First-principles data

At the HSE06 level, Ag2AlGaO4 in R-3m (superlattice, 2/2 stacking) shows an electron band mass of 0.48 m0.
At the OFR2 level, Fe3MnNiPd in Pm shows a density of electronic states g(E) within roughly 0.4 eV on either side of the Fermi level of 1.111 states/eV per atom, a spin polarization ratio near the Fermi energy of -14.97 % and a maximum atom-resolved spin moment of 2.729 μ_B.